DFT results

At the RPBE on r²SCAN geometries level, substitutional zinc on an titanium site in a-Ru50Ti50 (mean over sites) (remark: the same calculation in r2SCAN missed its lab check; a learned potential made the glass; only 1 site gave a value; sites were chosen for an easy hop of the host's atom) shows a vacancy-hop activation energy relative to Ti self-diffusion (migration barrier difference minus binding energy) of -0.08 eV.